Q: What does vdW-DF3-opt1 give for Sc3Pt2Al (space group Immm, orthorhombic) (remark: doubtful: it includes the strain energy of another functional's geometry)?
A: The formation energy is -1.05 eV atom⁻¹.

Task: estimate the MACE-MPA-0 (machine-learned potential) result for α-cristobalite GeO2.
Answer: formation energy -1.79 eV atom⁻¹
Experiment gives GeO2 (phase not stated) a formation enthalpy of -128.6 kcal/mol (298 K).

Q: What does DFT (LDA) give for Co4InS8 (space group F-43m, cubic) (remark: doubtful: it includes the strain energy of another functional's geometry)?
A: The formation energy is -0.59 eV atom⁻¹.

Task: estimate the hybrid DFT (HSE06) result for BaSr2Ca3 (space group P4/mmm) (remark: doubtful: it includes the strain energy of another functional's geometry).
Answer: formation energy 0.03 eV atom⁻¹

Q: What does DFT (r2SCAN) give for NbVMoAl (space group Ama2, orthorhombic)?
A: The formation energy is -0.20 eV atom⁻¹.

Task: estimate the revTPSS result for Zr6CN5 (space group C2/m) (remark: doubtful: it includes the strain energy of another functional's geometry).
Answer: formation energy -1.76 eV atom⁻¹

Task: estimate the hybrid DFT (HSE06) result for Fe6Co (space group R-3m, rhombohedral) (remark: doubtful: it includes the strain energy of another functional's geometry).
Answer: formation energy -0.04 eV atom⁻¹

Q: What does DFT (r2SCAN) give for ordered Sr2AsCl0.5Br0.5 (space group P2/m, monoclinic)?
A: The formation energy is -1.93 eV atom⁻¹.